DFT results

| Formula | Symmetry | Functional | Result |
|---|---|---|---|
| Hf1 Sb1 Zr1 | I4/mmm, no. 139 | r2SCAN meta-GGA | density of states at the Fermi energy including spin-orbit interaction 0.58 per eV per atom |
| S3 Se1 Th4 | Cmmm, no. 65 | r2SCAN meta-GGA | density of states at the Fermi energy including spin-orbit interaction 0.72 per eV per atom |
| Ta2RhSe6 | C2/m | r²SCAN+rVV10 | density of states at the Fermi energy including spin-orbit interaction 0.28 per eV per atom |
| Sc1 Sn1 Zn1 | P6_3/mmc, no. 194 | r2SCAN meta-GGA | density of states at the Fermi energy including spin-orbit interaction 0.44 per eV per atom |
| Pd3Pt4Au2 | P3m1 | r2SCAN meta-GGA | density of states at the Fermi energy including spin-orbit interaction 1.24 per eV per atom |
| Ga1 Ir2 V1 | P4/mmm, no. 123 | r2SCAN meta-GGA | density of states at the Fermi energy including spin-orbit interaction 0.40 per eV per atom |
| Mo1 Ta6 | I4/mmm, no. 139 | r2SCAN meta-GGA | density of states at the Fermi energy including spin-orbit interaction 1.13 per eV per atom |
| Ca2Ir2GaAl3 | Cm | r2SCAN meta-GGA | density of states at the Fermi energy including spin-orbit interaction 0.44 per eV per atom |
| Al1 Pt1 Sc1 Zn1 | F-43m, no. 216 | r2SCAN meta-GGA | density of states at the Fermi energy including spin-orbit interaction 0.41 per eV per atom; cohesive energy per atom with spin-orbit coupling (SOC) 4.40 eV/atom |
| Fe4 Ta1 V1 | F-43m, no. 216 | r2SCAN meta-GGA | density of states at the Fermi energy including spin-orbit interaction 0.91 per eV per atom; cohesive energy per atom with spin-orbit coupling (SOC) 5.11 eV/atom |
| HfVSe4 | C2/m | r²SCAN+rVV10 | density of states at the Fermi energy including spin-orbit interaction 0.25 per eV per atom |
| Ba1 Ge2 Pd1 Sn1 | I4mm, no. 107 | r2SCAN meta-GGA | density of states at the Fermi energy including spin-orbit interaction 0.34 per eV per atom |
| Ag3 Al1 Au6 | P2_1/m, no. 11 | r2SCAN meta-GGA | density of states at the Fermi energy including spin-orbit interaction 0.28 per eV per atom |
| As1 Cs2 Se6 U1 | P-3m1, no. 164 | r²SCAN+rVV10 | density of states at the Fermi energy including spin-orbit interaction 0.33 per eV per atom |
| O8 P2 Pt1 Tl1 | R-3, no. 148 | r2SCAN meta-GGA | density of states at the Fermi energy including spin-orbit interaction 0.43 per eV per atom |
| SrCa3Pt2 | Pmc21 | r2SCAN meta-GGA | density of states at the Fermi energy including spin-orbit interaction 0.31 per eV per atom |